DFT results

We ran r2SCAN+U on chromic oxide [No. 148] and found that its E_f is -2.30 eV atom⁻¹. As measured, Cr2O3 (hexagonal, R-3c) has a formation enthalpy of -1128.4 kJ/mol (298 K). We ran r²SCAN on BaAu2Zn [R-3m] and found that its real permittivity ε′ at 633 nm is -8.2 and its ε_2 at 633 nm is 12.